DFT results

## amorphous multicomponent oxide with In, Ga and Zn cations in a mole ratio of 1:1:2, random atom, without defects
r2SCAN ΔSCF results
remark: not checked against measurements; a learned potential made the glass
scatter (1σ) of the core-level Zn 2p binding-energy shift (over 16 sites): 0.28 eV
core-level Zn 2p binding-energy shift (relative to its element's mean in the defect-free film, mean over the 11 sites where it's bonded to 4 O): -0.11 eV
core-level Zn 2p binding-energy shift (relative to its element's mean in the defect-free film, mean over the 5 sites where it's bonded to 5 O): 0.11 eV

## amorphous InGaZnO4 (cooled at 3 K/ps), nearest metal to an H on metal at an O vacancy holding one H (charge -1; with two electrons trapped on metals)
HSE06 ΔSCF on r2SCAN geometries results
remark: not checked against measurements; a learned potential made the glass; some sites may ionize in a larger cell; some sites include a lasting rearrangement of the glass; most sites are probably less stable than at charge +1
scatter (1σ) of the core-level Zn 2p binding-energy shift (over 14 sites where that is Zn): 0.20 eV

## amorphous In-Ga-Zn oxide (In:Ga:Zn = 5:1:6), metal atom (of those within 4 Å) whose 1s level changes most at an O vacancy (charge +2)
r2SCAN ΔSCF results
remark: not checked against measurements; a learned potential made the glass; some sites include a lasting rearrangement of the glass
scatter (1σ) of the core-level Zn 2p binding-energy shift (over 14 sites where that is Zn): 0.36 eV

## amorphous Ga-Zn mixed oxide with a molar Ga-to-Zn ratio of 1:5, metal with a share of the trapped electrons at interstitial H (charge -1; with two electrons trapped on metals)
LAK ΔSCF on r2SCAN geometries results
remark: not checked against measurements; a learned potential made the glass; most sites may ionize in a larger cell; most sites include a lasting rearrangement of the glass; most sites are probably less stable than at charge +1
scatter (1σ) of the core-level Zn 2p binding-energy shift (over 42 sites where that is Zn): 0.33 eV